Task: estimate the RPBE//rev-vdW-DF2 result for NH2/Ir(211) precovered with hfac at a density of 1.6 nm⁻² (1.82 nm² cell, hfac: hexafluoroacetylacetonate) (remark: the same calculation in rev-vdW-DF2 missed its lab check on clean surfaces; the clean surface's cell may differ in width).
Answer: change in adsorption energy from the clean surface (positive if weaker) -0.05 eV

Q: What does optB88-vdW//rev-vdW-DF2 give for CH3CH2I* on tmm-precovered Ru(0001) (2.9 tmm/nm²) (1.02 nm² cell, tmm: trimethylenemethane) (remark: the same calculation in rev-vdW-DF2 missed its lab check on clean surfaces; it binds differently on the clean surface)?
A: The change in adsorption energy from the clean surface (positive if weaker) is 0.93 eV.

Task: estimate the RPBE//rev-vdW-DF2 result for MoCp2Cl2 adsorbed on Mo(110) precovered with 6.8 Cl per nm² (slab cell with a surface area of 1.75 nm²) (remark: the same calculation in rev-vdW-DF2 missed its lab check on clean surfaces; an adsorbed state may be short-lived; it may split as it lands; it binds differently on the clean surface).
Answer: change in adsorption energy from the clean surface (positive if weaker) 1.59 eV

Q: What does RPBE//rev-vdW-DF2 give for SiH3 adsorbed on Rh(211) precovered with 1.7 hfac per nm² (1.78 nm² cell, hfac: hexafluoroacetylacetonate) (remark: the same calculation in rev-vdW-DF2 missed its lab check on clean surfaces; an adsorbed state may be short-lived; a bond is so stretched that an adsorbate may be little more than its pieces; the layer has a lower arrangement that the search missed; the search may have missed a lower arrangement of the layer; the clean surface's cell may differ in width)?
A: The change in adsorption energy from the clean surface (positive if weaker) is 0.15 eV.

Task: estimate the optB88-vdW//rev-vdW-DF2 result for Al(CH3)2Cl/Al-terminated RuAl(100) with an F precoverage of 13.0 nm⁻² (slab cell with a surface area of 1.07 nm²) (remark: the same calculation in rev-vdW-DF2 missed its lab check on clean surfaces; the surface itself rearranges; the layer rearranges into a higher form than its reference, and a lower one may exist; an adsorbed state may be short-lived; it binds differently on the clean surface).
Answer: change in adsorption energy from the clean surface (positive if weaker) 0.12 eV